{"formula": "Cu₃VSe₄", "sg": "P4̄3m", "case": "mobile holes (h⁺)", "xc": "r²SCAN+SOC", "remark": "The undoped crystal's own electrons and holes change the coefficient by 10 μV/K or more up to 10¹⁸ per cm³ at 900 K, and the second set's often at heavier doping and lower temperature too. Those values hang on the gap, and on giving electrons and holes the same relaxation time. r2SCAN usually makes a gap too narrow. HSE06 gives these bands a gap of 1.69 eV", "maximum S²σ/τ at 300 K for abs(S) ≥ 100 μV/K [×10¹⁰ W/(m K² s)]": 14}